Calculated properties

| Formula | Space group | System | expt. | Theory | Result |
|---|---|---|---|---|---|
| MgCd4O5 | I4/m | +1% biaxial strain in the (100) plane | - | DFT-PBEsol | lowest Γ-point phonon frequency excluding acoustic modes (imaginary reported as negative) 74.63 cm⁻¹ |
| La6Cu2SiGeSe14 | P3, no. 143 | -2.4% uniaxial strain along [1-100] | - | DFT (r2SCAN) | lowest Γ-point phonon frequency excluding acoustic modes (imaginary reported as negative) 41.00 cm⁻¹ |
| Sc3AlN4 | Pm-3m, no. 221 | at 6 GPa | - | DFT (r2SCAN) | volume per atom 10.5 Å^3/atom |
| B1 ScS | - | +2.4% uniaxial strain along [110] | - | DFT (r2SCAN) | DOS near EF (about ±0.2 eV) 0.517 states/eV per atom; mean carrier speed at the Fermi energy 7.322 10⁵ m/s; strain energy per atom 4.075 meV per atom; uniaxial stress (tension positive) 2.969 GPa |
| MgBiO3 | R-3 | - | - | r2SCAN+D4 | volume per atom 13.4 Å^3/atom |
| Rb4TeSeS4 | Cm | on the lattice of Cs4TeSeS4 | - | WC | calculated minimum direct band gap 1.087 eV |
| Mg2CdZn3Te6 | P3m1, no. 156 | - | - | GW (G0W0@HSE06) | calculated minimum direct band gap 2.555 eV |
| alpha-B | R-3m, no. 166 | at 5 GPa | B (phase not stated) at ambient pressure: bulk modulus 178 GPa (isothermal) | DFT-PBEsol | incompressibility 237 GPa |